| Formula | Space group | Case | Functional | Result | expt. |
|---|---|---|---|---|---|
| PdSe2I6 | #2 | - | r2SCAN meta-GGA | electronic permittivity by r2SCAN 13.15 | - |
| Zn2Mo3O8 | #186 | - | HSE06 hybrid DFT | computed band gap 3.00 eV | band gap 1.9 eV |
| Bi3Se2S2 | #12 | - | r²SCAN+rVV10 | volume 29.4 Å³/atom | - |
| Ruddlesden-Popper SrLa2Al2O7 | - | element: O | r²SCAN, initial state alone | mean initial-state estimate of the O 1s binding energy 526.23 eV; range of the initial-state estimates of O 1s over the sites 0.51 eV | - |
| Ti3Ge | #82 | u: 4.1, j: 0.29, double counting: fixed, bands: r2scan, kelvin: 600 | r²SCAN+DMFT at 600 K with U = 4.1 eV, J = 0.29 eV and a fixed double counting, paramagnetic | paramagnet's gap by DMFT 0.0 eV; mass enhancement by DMFT 1.18; electronic heat capacity coefficient γ by DMFT, per formula unit 10.4 mJ/(mol K²); paramagnet's largest lasting local moment along one axis by DMFT 0.11 μB; largest instantaneous local moment along one axis by DMFT 1.55 μB | - |
| CaNi12B6 | #166 | - | r2SCAN meta-GGA | computed band gap 0.00 eV | - |
| SiSe (silicon monoselenide) | #36 | - | derived from AFQMC on cohesion (with the RPA's size correction) | correlation contribution to the cohesive energy 1.74 eV per atom | - |
| Ta2CrB2 | #127 | - | r2SCAN meta-GGA | density 12.82 g/cm³; energy above competing phases -21 meV/atom; cohesive energy 7.08 eV/atom; states at Fermi level 0.27 per eV per atom | - |